{"formula": "a-InGaZnO4 obtained at a quenching rate of 270 K ps⁻¹", "case": "O atom (bonded to 1 In, 2 Ga and 1 Zn; 3.98 Å from the defect) at interstitial H (charge -1; as a hydroxyl; nearest metals Ga at 2.3 Å, Ga at 2.8 Å, In at 3.3 Å, In at 3.3 Å and In at 3.6 Å)", "xc": "HSE06 on r2SCAN geometries", "remark": "such values missed their lab check; a learned potential made the glass; metals trap two of the electrons, and in HSE06 such forms are almost never as stable as charge +1", "¹⁷O quadrupole coupling constant (C_Q) [MHz]": -1.85}